Calculated properties

Task: estimate the PET-OMat-S (machine-learned potential) result for FeCoRh2As4 in Cc.
Answer: mean atomic volume 14.8 Å³/atom

Q: What does DFT-HSE06 give for Au3RuLa4 in Pmm2, #25?
A: The mean atomic volume is 26.8 Å³/atom.

Q: What does MEAM (force field) give for CoFe5 in P-3m1, #164?
A: The mean atomic volume is 11.7 Å³/atom.

Task: estimate the DFT-r2SCAN result for Sn3Sc3Si2 in P-62m, #189.
Answer: mean atomic volume 21.1 Å³/atom

Q: What does DFT-PBEsol give for Sn3Ca12SiO4 in Im-3m, #229?
A: The mean atomic volume is 21.4 Å³/atom.

Q: What does PET-OMat-S (machine-learned potential) give for RhNi5Cr2 in I4/mmm, #139?
A: The mean atomic volume is 11.6 Å³/atom.

Task: estimate the DFT-r2SCAN result for BiCa4AsO in Cmcm, #63.
Answer: mean atomic volume 24.8 Å³/atom

Q: What does PET-OMAD-S+D3(BJ) (machine-learned potential) give for Mo2WSSe5 in Cm, #8?
A: The mean atomic volume is 18.3 Å³/atom.

Q: What does MACE-MPA-0 (machine-learned potential) give for ordered CoIn0.2Al0.8 in P4/mmm, #123?
A: The mean atomic volume is 12.3 Å³/atom.

Task: estimate the DFT-PBEsol result for GaFe4Ti5 in P4/mmm, #123.
Answer: mean atomic volume 13.0 Å³/atom

Q: What does SevenNet-0 (machine-learned potential) give for Pd6La2B in P-3m1, #164?
A: The mean atomic volume is 18.1 Å³/atom.

Q: What does DFT-PBEsol give for Zn6Ba5 in P-6m2, #187?
A: The mean atomic volume is 29.1 Å³/atom.